Computed values

Br in place of one Co atom in the top plane of the ferromagnetic Co(0001) surface, Br relaxes off the site
functional: RPBE on rescaled rev-vdW-DF2 geometries
remark: the same calculation in rev-vdW-DF2 missed its lab check on pure metals
E_sub (Br from HBr(g) − ½ H2(g), Co to FM bulk Co): -0.22 eV
seg. energy (ref. like site at depth 4.0 Å, negative favors this site): -3.88 eV

hydroxylated α-Al2O3(0001) (5.1 terminal OH/nm², 5.1 bridging OH/nm²), surface Al atom (bonded to 6 O; 3.3 Å below the surface's top heavy atom; one of 14 alike)
functional: HSE06 ΔSCF on r2SCAN+rVV10 geometries
XPS chemical shift of Al 2p3/2 from the substrate component: -0.27 eV

Ge, antimony at a substitutional site, at the measured lattice, charge +1, atom: Ge with 3 Ge at 2.44 to 2.45 Å and 1 Sb at 2.62 Å, 2.6 Å from the defect
functional: r2SCAN meta-GGA
ground-state q_Bader(Ge): 0.00 e
Ge Bader charge variation ΔQ with respect to the perfect lattice: 0.00 e

a-InGaZnO (In:Ga:Zn = 10:1:1), O atom (neighbours Ga at 1.88 Å (which has 4 O), In at 2.19 Å (6 O), In at 2.21 Å (5 O), In at 2.43 Å (5 O); 3.59 Å from the defect) at interstitial H (charge -1; as H on metal; nearest metals In at 1.9 Å, In at 2.2 Å, In at 2.5 Å, In at 3.4 Å and In at 3.6 Å)
functional: r2SCAN ΔSCF
remark: not checked against measurements; a learned potential made the glass; usually not the lowest form at this charge; includes a lasting rearrangement of the glass; without the cell's charged background, about 0.2 eV higher per unit of positive charge
ΔEB(O 1s) with respect to the pristine-film O average: 0.02 eV

cubic Cu (Fm-3m, no. 225), isolated 1.86 nm thick (111) slab, 9 atomic layers, 300 K, current along [10-1]
functional: PBEsol on rescaled r2SCAN geometries
remark: not checked against measurements
ballistic electrical conductance per unit width with a rigid -0.2 eV shift of the Fermi level: 28.1 G₀/nm
ballistic electrical conductance per unit width with a rigid -0.1 eV shift of the Fermi level: 28.3 G₀/nm
ballistic electrical conductance per unit width with a rigid +0.1 eV shift of the Fermi level: 28.7 G₀/nm
ballistic electrical conductance per unit width with a rigid +0.2 eV shift of the Fermi level: 29.1 G₀/nm

211 MAX phase Nb2AlC
functional: RPBE
remark: not checked against measurements
combined area of the spin-up and spin-down Fermi surfaces: 22.5 Å⁻²
average Fermi velocity: 5.50 ×10⁵ m/s
N(EF): 0.463 states/(eV atom)

Si2H3 + H⁻ channel of DEA to gaseous Si2H4, parent molecule: disilene
functional: B2GP-PLYP-D3(BJ)//ωB97X-D3(BJ)
remark: not checked against measurements
0 K thermochemical threshold energy: 2.81 eV

aqueous cleavage of the Si-O bond of SiF3-OAs(OH)2 (a cluster model of arsenic-doped oxide) by water (helped by H3PO4), 3 further explicit waters, etchant at 1 mol/L, associative path
functional: PBE0-D3(BJ)/SMD//B3LYP-D4
remark: this method missed its lab check; the change with temperature is unreliable
log₁₀(k_TST/s⁻¹) per bond (80 °C, [etchant] = 1 M): 6.7
log₁₀(k_TST/s⁻¹) per bond (160 °C, [etchant] = 1 M): 5.6